{"compound": "attack of HF2⁻, accompanied by NH4⁺, that cleaves the Si–Ge bond of Si(GeH3)2(OH)-GeH3 (a molecular model of SiGe) in water", "system": "3 additional explicit water molecules, 1 M preassociated etchant, associative pathway", "method": "ωB97M-V/SMD//B3LYP-D4", "remark": "this method missed its lab check; ωB97M-V's barriers for Ge and SiGe are far above those from measured etch rates", "largest free energy barrier at 25 °C measured from the reactants or any preceding minimum [kJ/mol]": 59.5, "log10 of the pseudo-first-order Eyring rate constant per bond in s⁻¹ at 25 °C and 1 mol/L preassociated etchant": 2.4}
{"compound": "Si–O bond cleavage in Si(OH)3-OH by F⁻ in aqueous solution", "system": "with 4 extra explicit water molecules and 1 M etchant, via an associative route other than the lowest route identified", "method": "r²SCAN-D4/SMD//B3LYP-D4", "remark": "this method missed its lab check", "largest free energy barrier at 25 °C measured from the reactants or any preceding minimum [kJ/mol]": 63.3}